Calculated properties

Calculations on an O vacancy in amorphous Sn-Zn oxide (Sn:Zn = 1:1) with HSE06 (remark: a learned potential made the glass; not checked against measurements) yield a σ$_{sites}$ of the minimum single-hop vacancy hopping barrier, q = +2 of 0.28 eV. Calculations on interstitial hydrogen in amorphous indium titanium oxide (In:Ti = 5:1) with HSE06 (remark: a learned potential made the glass; not checked against measurements; only 6 of 18 sites gave a value) yield a standard deviation over sites of the lowest single-hop barrier, charge -1, from H on metal to a hydroxyl of 0.39 eV. Calculations on an O vacancy in amorphous In-La oxide (In:La = 5:1) with DD-PBE0 (remark: a learned potential made the glass; not checked against measurements) yield a σ$_{sites}$ of the minimum single-hop vacancy hopping barrier, q = +2 of 0.24 eV. Calculations on interstitial O in amorphous Ga-Zn oxide (Ga:Zn = 1:1) with HSE06 (remark: a learned potential made the glass; not checked against measurements; it may sooner change its charge at most sites; a lower hop is often missed) yield a standard deviation over sites of the lowest single-hop barrier (charge 0, the O-O bond passes to another pair of O) of 0.18 eV. Calculations on oxygen interstitial (O_i) in a-In-Ga-Zn-O with In:Ga:Zn = 2:3:1 with DD-PBE0 (remark: a learned potential made the glass; not checked against measurements; it may sooner change its charge at some sites; a lower hop is often missed) yield a standard deviation over sites of the lowest single-hop barrier (charge -2, the spare oxide ion moves on) of 0.29 eV. Calculations on F_O in amorphous In-Ga-Zn-O (In:Ga:Zn = 4:2:3) with HSE06 (relaxed in HSE06) (remark: a learned potential made the glass; not checked against measurements; a lower hop is often missed; one hop doesn't show how mobile it is) yield a σ over sites of the minimum single-hop migration barrier, F at q = +1 of 0.37 eV. Calculations on chlorine interstitial (Cl_i) in a-In-Ga-Zn-O with In:Ga:Zn = 2:1:1 with HSE06 (relaxed in HSE06) (remark: a learned potential made the glass; not checked against measurements; a lower hop is often missed; one hop doesn't show how mobile it is; the sites that gave a value needn't be typical) yield a σ over sites of the minimum single-hop migration barrier, Cl at q = -1 of 0.51 eV. With HISS, we obtain for hydrogen-occupied oxygen vacancy (one H) in a-In-Ga-Sn-O, metal atomic ratio In:Ga:Sn = 1:1:1 (remark: a learned potential made the glass; not checked against measurements; in r2SCAN it would probably ionise first at some sites) a standard deviation over sites of the lowest single-hop barrier, charge +1, from H on metal to a hydroxyl of 0.59 eV. With r²SCAN, we obtain for one Cl atom replacing one O atom in amorphous In-Ga oxide (In:Ga atomic ratio 2:1) (remark: a learned potential made the glass; not checked against measurements; a lower hop is often missed; one hop doesn't show how mobile it is) a σ over sites of the minimum single-hop migration barrier, Cl at q = +1 of 0.66 eV. Calculations on V_O in a-Ga-Zn-O (Ga:Zn = 5:1) with DD-PBE0 (remark: a learned potential made the glass; not checked against measurements) yield a σ$_{sites}$ of the minimum single-hop vacancy hopping barrier, q = +2 of 0.39 eV. With HSE06 (relaxed in HSE06), we obtain for interstitial oxygen in amorphous indium gallium oxide (In:Ga = 1:1) (remark: a learned potential made the glass; not checked against measurements; it may sooner change its charge at some sites; a lower hop is often missed) a standard deviation over sites of the lowest single-hop barrier (charge -2, the spare oxide ion moves on) of 0.32 eV.